crystal; system; functional; remark; relaxation volume ΔV_rel of the 0 charge state [Å3]; slope of the defect formation energy versus biaxial strain in the (001) plane (tensile positive) for charge state 0 [meV/%]; strain derivative of the defect formation energy for uniaxial stress along [100] (tensile strain positive), charge state 0, minimum over defect orientations [meV/%]; highest slope of formation energy vs. tensile strain among defect orientations, uniaxial stress along [100], charge 0 [meV/%]
hexagonal GaN; S_N–Fe_Ga, charge-state-specific ground-state geometry; r²SCAN; not checked against measurements; 13.4; -269; -98; -87